Calculated properties

low-density a-InGaZnO4 model with ρ = 4.75 g·cm⁻³, O atom (bonded to 2 In and 2 Zn; 2.95 Å from the defect) at an O vacancy holding one H (charge -1; as H on metal; the missing O was bonded to 3 In; nearest metals In at 2.0 Å, In at 2.2 Å, In at 2.3 Å, Ga at 3.2 Å and Zn at 3.6 Å) by DFT-r2SCAN (remark: not checked against measurements; a learned potential made the glass; it may ionize in a larger cell; metals trap two of the electrons, and in HSE06 such forms are almost never as stable as charge +1; without the cell's charged background, about 0.2 eV higher per unit of positive charge; with the core hole its sign may differ) -> ΔE_B(O 1s, initial state) with respect to the pristine-film O average -0.12 eV, initial-state O 1s core-level shift (CLS) from the same atom's binding energy in the pristine structure -0.01 eV